DFT results

According to DLPNO-CCSD(T)/CBS//B3LYP-D4 plus ωB97M-V/SMD solvation, Si–H bond cleavage in the silicon cluster model Si(SiH3)3-H by HF2⁻ in aqueous solution (3 additional explicit water molecules, 1 M etchant, associative mechanism) (remark: this method missed its lab check) has a G(reactant complex) − G(separated reactants) at 25 °C of 31.4 kJ mol⁻¹, a ΔG‡(TS1) relative to separated reactants (Si–F formation + 2 H transfers, 25 °C) of 86.1 kJ mol⁻¹, a relative Gibbs energy of the intermediate adduct (25 °C, separated reactants taken as zero) of 75.8 kJ mol⁻¹, a free energy of the second transition state (Si–H bond breaking and hydrogen transfer) with respect to the isolated reactants at 25 °C of 95.5 kJ mol⁻¹ and a Gibbs free energy change from the separated reactants to the product complex at 25 °C of -21.7 kJ mol⁻¹.
According to transition-state theory on optB88-vdW//r2SCAN+rVV10, the reaction O-H* + Hf(NO3)4 → O-Hf(NO3)3* + HNO3 at a full inhibitor layer of (dimethylamino)trimethylsilane (bound by SiMe3(NMe2) + H* → SiC3H9* + C2H7N; 2.8 per nm²), less one molecule per cell, on a-SiO2 slab with 4.1 surface OH per nm² (lateral cell area 1.45 nm², under 10 Pa of gas) (remark: not checked against measurements; one patch of a glass that a learned potential made; the slab has a lower form; with estimated vibrations) has an Arrhenius activation energy Ea with the adsorbed state as initial state, T = 250 °C of 0.31 eV, a log10 of the first-order rate constant for reaction of the adsorbed species, in s⁻¹, at 250 °C of 10.1, a log10(k_−1/s⁻¹) for the reverse step at 250 °C of 12.4, an Arrhenius activation energy of the gaseous product's desorption step, 250 °C of 0.79 eV, a log10(k_des/s⁻¹) of the gaseous product at 250 °C of 10.4 and a log10 of the reactive sticking probability at 250 °C of -1.3.
According to CCSD(T)//PBE0-D3(BJ), the gas-phase reaction NbCl5 + HF → NbFCl4 + HCl (remark: not checked against measurements) has a molar enthalpy of reaction, Δ_rH_m, at 298 K of -21.3 kJ mol⁻¹.
At the DD-PBE0 + transition-state theory with r2SCAN prefactors level, a-In-Ga-Zn-O (In:Ga:Zn = 3:1:1) containing an H_i defect (structure 6, 168 atoms per cell) (remark: a learned potential made the glass; the activation energy is too high, to judge by measurements) shows an Ea of defect diffusion in charge state +1, 100–400 °C of 1.42 eV and a log10 of the diffusion pre-exponential factor D0 in cm²/s, charge state +1, 100 to 400 °C of -1.9.
According to scalar-relativistic r2SCAN, an isolated pair of neutral B and Ta atoms (lowest electronic state found, positive if the Ta end is positive) has a dipole moment at a separation of 0.15 Å of 0.18 D, a dipole moment at a separation of 0.2 Å of 0.23 D, a dipole moment at a separation of 0.25 Å of 0.76 D, a dipole moment at a separation of 0.3 Å of 0.95 D, a dipole moment at a separation of 0.35 Å of 1.05 D and a dipole moment at a separation of 0.4 Å of 1.08 D.
At the B3LYP-D4/C-PCM level, the first transition state in the aqueous oxidation of the Si-Si bond of Si(SiH3)(CH3)(OH)-SiH3 (a cluster model of silicon with carbon) by peracetic acid (3 further explicit waters, etchant at 1 mol/L, multistep oxidation; at this point: Si-O forms) shows a length of the Si–Si bond to the leaving group of 2.401 Å, an imag. freq. (abs. value) of 84 cm^-1, an internuclear distance of the nascent Si–O bond of 2.167 Å and an angle between the forming bond and the leaving-group bond of 164 °.
According to DFT-PBEsol, N atoms dispersed at random in the lattice interstices of molybdenum disilicide (No. 139) (N_defects/N_sites = 12.2/100) (remark: not fully relaxed) has a minimum interatomic distance r_min for N-N pairs of 2.44 Å, a smallest separation between any nitrogen atom and its nearest molybdenum neighbour of 1.95 Å, a smallest separation between any nitrogen atom and its nearest silicon neighbour of 1.70 Å, a minimum interatomic distance r_min for Mo-Mo pairs of 2.85 Å, a smallest separation between any molybdenum atom and its nearest silicon neighbour of 2.37 Å and a minimum interatomic distance r_min for Si-Si pairs of 2.32 Å.
At the transition-state theory on optB88-vdW//r2SCAN+rVV10 level, the reaction [C2H3O2]* + MoCl5 → Cl* + [C2H3O2]MoCl4* at a full inhibitor layer of acetic acid (bound by AcOH → C2H3O2* + ½ H2; 7.2 per nm²), less one molecule per cell, on Pt (111), bare (lateral cell area 1.67 nm², under 10 Pa of gas) (remark: not checked against measurements; each molecule is taken to wait as the bound ion; the adsorbed precursor is ionized, so this holds only at about one per cell; with estimated vibrations) shows an Arrhenius activation energy Ea with the adsorbed state as initial state, T = 400 °C of 0.85 eV, a log10 of the first-order rate constant for reaction of the adsorbed species, in s⁻¹, at 400 °C of 5.5 and a log10 of the gross forward rate per site in s⁻¹ at 400 °C, not corrected for the reverse reaction of 2.6.
At the PW6B95-D3(BJ)//ωB97X-D3(BJ) level, the reactant-side complex in the gas-phase protolytic ligand exchange MoF6 + (CH3)2NNH2 → Mo(CH3N(CH3)NH)F5 + HF (spin multiplicity 1) (remark: not checked against measurements) shows an enthalpy change from the free reactants at 298 K of -72.3 kJ mol⁻¹.
At the PBEsol + Boltzmann transport with a constant relaxation time level, Au4Zr (No. 62) (r2SCAN-relaxed structure, b < a < c) (remark: the same calculation in r2SCAN missed its lab check on Hall coefficients for a constant mean free path) shows an ordinary RH at 295 K (H ∥ a, low-field limit, negative if electron-like) of -6.84 ×10⁻¹⁰ m³/C, an ordinary Hall coefficient R0 at 295 K in a weak field parallel to b (negative for electron-like carriers) of -8.01 ×10⁻¹⁰ m³/C, a low-field ordinary RH (295 K, H ∥ c) of -4.00 ×10⁻¹⁰ m³/C and a directional mean of the ordinary Hall coefficient for ωcτ ≪ 1 at 295 K (RH < 0 for electrons) of -6.29 ×10⁻¹⁰ m³/C.
According to hybrid DFT (HSE06), LaNiSi2 (Cmcm) (r2SCAN structure, axes c < a < b) has a ballistic-limit conductance per cross-sectional area, current crossing the (111) plane of 0.521 ×10¹⁵ S/m².
According to harmonic transition-state theory on r2SCAN+rVV10//rev-vdW-DF2, breakdown of CH2NH2 already adsorbed on Hf/N-terminated HfN(100) into CH2* and NH2* (remark: the same calculation in rev-vdW-DF2 missed its lab check on barriers; the program warned about an electronic state) has a log10 k_fwd (s⁻¹) at 200 °C of 4.7, a log10 k_fwd (s⁻¹) at 300 °C of 6.4, a log10 k_fwd (s⁻¹) at 400 °C of 7.6 and a log10 of the backward rate constant in site⁻¹ s⁻¹ at 300 °C and unit coverages of 1.2.